{"compound": "ordered W0.5Mo0.5Te2", "space_group": "P-3m1", "system": "under uniaxial strain of -1% in the [0001] direction", "method": "HSE06@PBE", "calculated electronic band gap [eV]": 1.05}